{"compound": "Ba3Ga2ZrO8", "space_group": "P-3m1", "method": "r2SCAN shifted to the HSE06 gap", "refractive index at 589 nm (across c)": 1.92, "refractive index at 589 nm (along c)": 1.99}
{"compound": "LiAcHf2N4", "space_group": "Cmcm", "method": "r2SCAN shifted to the HSE06 gap", "refractive index at 589 nm (along a)": 3.55, "refractive index at 589 nm (along b)": 3.06, "refractive index at 589 nm (along c)": 2.91}
{"compound": "BaMg2Ga2N4", "space_group": "Cm", "method": "r2SCAN shifted to the HSE06 gap", "refractive index at 589 nm (nearly perpendicular to the ab plane)": 2.41, "refractive index at 589 nm (along b)": 2.41, "refractive index at 589 nm (at 7° from a)": 2.44}
{"compound": "C16H10BrNO3", "space_group": "P-1", "method": "r2SCAN+rVV10 shifted to the HSE06 gap", "refractive index at 589 nm (at 34° from b)": 1.56, "refractive index at 589 nm (at 47° from a)": 2.14, "refractive index at 589 nm (at 44° from c)": 2.34}
{"compound": "CsCuGeF6", "space_group": "C2", "method": "r2SCAN shifted to the HSE06 gap", "refractive index at 589 nm (at 21° from a)": 1.44, "refractive index at 589 nm (at 20° from c)": 1.46, "refractive index at 589 nm (along b)": 1.46}
{"compound": "Li2MnP4O12", "space_group": "Pnma", "method": "r2SCAN+U shifted to the HSE06 gap", "refractive index at 589 nm (along a)": 1.62, "refractive index at 589 nm (along b)": 1.59, "refractive index at 589 nm (along c)": 1.61}
{"compound": "Rb3Bi(AsO4)2", "space_group": "P-3m1", "method": "r2SCAN shifted to the HSE06 gap", "refractive index at 589 nm (across c)": 1.81, "refractive index at 589 nm (along c)": 1.83}
{"compound": "Na3ScNp2Se6", "space_group": "C2/m", "method": "r2SCAN+rVV10 shifted to the HSE06 gap", "refractive index at 589 nm (perpendicular to the ab plane)": 2.48, "refractive index at 589 nm (along a)": 3.29, "refractive index at 589 nm (along b)": 3.34}